MgZnS2 (space group I-42d) was studied in PET-OMAD-S+D3(BJ) (machine-learned potential), where its formation energy equals -1.18 eV/atom.
Mg2SiGe2 (space group Cm, #8) was studied in r²SCAN, where its formation energy equals 0.07 eV/atom.
InB3Sb2As2 (space group Amm2, #38) (-4.5% biaxial strain in the (001) plane) was studied in r²SCAN (remark: without LO-TO splitting), where its ω_max(Γ) equals 641 cm-1.
SrIBr (space group Pnma, #62) was studied in GGA-PBEsol, where its maximum zone-centre phonon frequency ω_max of the modelled cell equals 135.2 cm-1.
Within LDA, Cd3Hg2Se5 (space group I-4m2, #119) (+2% uniaxial strain along [100], other dimensions held) is found to have a strain-induced change in total energy of 2.783 meV/atom and a uniaxial stress (tension positive) of 1.605 GPa.
Within r²SCAN, Cd2HfSnO6 (space group R3, #146) (+1.5% biaxial strain in the (0001) plane) (remark: without LO-TO splitting) is found to have an ω_max(Γ) of 731 cm-1.
HfNiGe (space group Pnma) was studied in PET-MAD-S 1.6 (machine-learned potential), where its V/N equals 15.1 A^3/atom.
Within r2SCAN+rVV10, Zr2VB4 (space group Immm, #71) (+2.4% biaxial strain in the (001) plane) is found to have a V/N of 11.3 A^3/atom.
Within GGA-PBEsol, PbFCl-type LaSeF (remark: doubtful) is found to have an ε∞ (isotropic average) of 6.633 and a long-wavelength index of refraction (isotropic average) of 2.575.
Within r²SCAN, MnCd3Se4 (space group P-42m, #111) is found to have a largest on-site spin moment of 4.443 μB.
Within GGA-PBEsol, Pb2CdS3 (space group Cmcm, #63) is found to have a formation energy of -0.54 eV/atom.
HfVSe4 (space group P2/m, #10) was studied in r²SCAN, where its electronic density of states near the Fermi level (within about 0.2 eV) equals 0.340 states/eV per atom, its DOS spin polarization near EF equals 61.81 % and its largest on-site spin moment equals 1.471 μB.
GaScIn2N4 (space group Cmmm, #65) was studied in HSE06, where its computed Eg equals 1.99 eV.
Within HSE06+D3, AsAt3 (space group R-3, #148) (at 3 GPa) is found to have a lowest optical phonon frequency at Γ (imaginary shown as negative) of 38.00 cm-1.
Within r2SCAN+D3(BJ), Sb2Se2Te (space group R-3m, #166) (-2% uniaxial strain along [0001]) is found to have a computed Eg of 0.37 eV.
ordered cubic perovskite Pb2InNbO6 was studied in r²SCAN, where its density equals 8.636 g/cm3, its mean NN distance equals 2.177 Å, its a-axis lattice constant equals 8.205 Å and its ⟨d⟩ from the In site to its 6 NNs equals 2.125 Å.
SrAuH3 (space group R3m, #160) was studied in LDA (remark: doubtful: it relaxed to a cell whose proportions differ from the given one's by over 8%), where its polycrystalline shear modulus in the Voigt-Reuss-Hill approximation equals 18.64 GPa, its Young's modulus E in the Hill approximation equals 48.68 GPa, its second-order elastic constant C11 equals 95.01 GPa, its second-order elastic constant C12 equals 35.10 GPa and its second-order elastic constant C13 equals 20.35 GPa.
Within GGA-PBEsol, Sn5Si7 (space group P3m1) is found to have a bulk modulus K of 63 GPa.
Within r²SCAN, Sc2TiO (space group Cmmm, #65) is found to have a formation energy of -1.51 eV/atom.
Si6C4SnGe (space group Cm) was studied in LDA, where its formation energy equals 0.50 eV/atom.
LaYBi (space group P4/nmm) was studied in PET-MAD-S 1.6 (machine-learned potential), where its V/N equals 32.2 A^3/atom.
Within r²SCAN, Hg3In3As2PSe3 (space group Cm) (+4.5% biaxial strain in the (010) plane, other dimensions held) is found to have a strain-induced change in total energy of 41.49 meV/atom and a direction-averaged in-plane stress σip (positive for tension) of 4.702 GPa.
Within GGA-PBEsol, AgMnInS3 (space group P1, #1) (+2% biaxial strain in the (001) plane, other dimensions held) is found to have a net spin moment of 0.00 Bohr magnetons per atom.
Li3TaO4 (space group C2/m) (-1% biaxial strain in the (001) plane) was studied in GGA-PBEsol (remark: without LO-TO splitting), where its ω_max(Γ) equals 743 cm-1.